Simulation summary

| compound | symmetry | case | method | result | observed |
|---|---|---|---|---|---|
| Na₃ScIn₂S₆(131) | C2/m, No. 12 | against: water | r²SCAN | semilocal ionisation energy 5.71 eV; semilocal electron affinity 3.43 eV | - |
| SiC | P63 | - | r²SCAN | density-of-states mass of the electrons 0.61 mₑ; density-of-states mass of the holes 1.54 mₑ; electrons' least distance to the next band, among the states near their edge 0.32 eV; electron mass in the lightest direction 0.28 mₑ; electron mass in the heaviest direction 0.46 mₑ; distance from the electrons' edge to the other spin's 0.00 eV | SiC (alpha, wurtzite, P63mc): electron mass = 0.6 m_e (300 K) |
| rocksaline MgWN₂(0001) | - | - | r2SCAN+rVV10 | ionization energy 3.8 eV | - |
| Sc₄MgCu₃(100) | Im-3m, No. 229 | - | r²SCAN | surface energy 1.4 J/m2 | - |
| silver tantalate | Pnn2, No. 34 | - | r²SCAN | density 8.12 g/cm³; energy above competing phases 93 meV/atom; cohesive energy 5.98 eV/atom | AgTaO3 (perovskite type): density = 9.244 g/cm³ (X-ray cell volume) |
| PbS₃ | P-42₁m, No. 113 | - | HSE | calculated least direct gap 1.54 eV | - |
| K₂PdTe₂ | Immm, No. 71 | - | r2SCAN+rVV10 | net moment 0.0 μB/atom | - |
| Hf2Ta2GaC3 | P63/mmc | - | r²SCAN | density 12.81 g/cm³; cohesive energy 7.63 eV/atom; states at Fermi level 0.30 per eV per atom | - |